Simulation summary

compound & system & functional & remark & C–H bond length [angstrom] & bond length d(C-C) [angstrom] \\
\hline
amorphous SiO2 with 4.1 OH per nm² & C atom (in a molecule with no bond to the surface; bonded to 2 H and 2 C; 0.4 Å above the adsorbate-free surface's top heavy atom; one of 3 alike) of intact adsorbed HexSH, coverage 0.69 per nm² & r2SCAN+rVV10 & one small patch, and a learned potential made the glass; the surface is metastable, as it has a lower form & 1.10 & 1.52 \\